Calculations on Mn6Fe2Co in P2_1/m with r²SCAN yield a distance between the nearest manganese and cobalt atoms of 2.49 angstrom, a first-neighbor distance r(Mn–Mn) of 2.55 angstrom and a first-neighbor distance r(Fe–Fe) of 2.56 angstrom.

With r²SCAN, we obtain for Mn2FeSi in F-43m a distance between the nearest iron and silicon atoms of 2.45 angstrom, a distance between the nearest manganese and iron atoms of 2.45 angstrom and a first-neighbor distance r(Mn–Mn) of 2.45 angstrom.

Calculations on half-Heusler LiAlSn in F-43m with r²SCAN yield a distance between the nearest aluminum and tin atoms of 2.77 angstrom and a distance between the nearest lithium and aluminum atoms of 2.77 angstrom.

With r²SCAN, we obtain for Fr2Bi2O5 in P1 a distance between the nearest bismuth and oxygen atoms of 1.99 angstrom and a distance between the nearest francium and oxygen atoms of 2.95 angstrom.

With r²SCAN, we obtain for Lu2Si2O7 in P-1 a distance between the nearest silicon and oxygen atoms of 1.60 angstrom and a distance between the nearest lutetium and oxygen atoms of 2.15 angstrom.

Calculations on Co2Ni5Pt5 in C2/m with r²SCAN yield a first-neighbor distance r(Co–Co) of 2.52 angstrom, a distance between the nearest cobalt and nickel atoms of 2.54 angstrom, a distance between the nearest cobalt and platinum atoms of 2.54 angstrom, a distance between the nearest nickel and platinum atoms of 2.56 angstrom and a first-neighbor distance r(Ni–Ni) of 2.60 angstrom.

Calculations on Ba2IrZn2 in C2/m with r²SCAN yield a distance between the nearest iridium and zinc atoms of 2.46 angstrom and a distance between the nearest barium and iridium atoms of 3.21 angstrom.

Calculations on CePt3Be2 in P6/mmm with r²SCAN yield a distance between the nearest platinum and beryllium atoms of 2.37 angstrom and a distance between the nearest cerium and beryllium atoms of 3.17 angstrom.

Calculations on BaLa2(TeO6)(O2) in P-1 with r²SCAN yield a first-neighbor distance r(O–O) of 1.47 angstrom, a distance between the nearest tellurium and oxygen atoms of 1.91 angstrom, a distance between the nearest lanthanum and oxygen atoms of 2.37 angstrom and a distance between the nearest barium and oxygen atoms of 2.63 angstrom.

Calculations on EuGdH4 in P4/mmm with r²SCAN yield a distance between the nearest gadolinium and hydrogen atoms of 2.30 angstrom and a distance between the nearest europium and hydrogen atoms of 2.41 angstrom.

With r²SCAN+rVV10, we obtain for Ce2Sb in I4/mmm a first-neighbor distance r(Ce–Ce) of 3.17 angstrom and a distance between the nearest cerium and antimony atoms of 3.27 angstrom.

Calculations on CrTi2V3(PO4)6 in P1 with r²SCAN+U yield a distance between the nearest phosphorus and oxygen atoms of 1.49 angstrom, a distance between the nearest chromium and oxygen atoms of 1.92 angstrom, a distance between the nearest vanadium and oxygen atoms of 1.92 angstrom and a distance between the nearest titanium and oxygen atoms of 2.04 angstrom.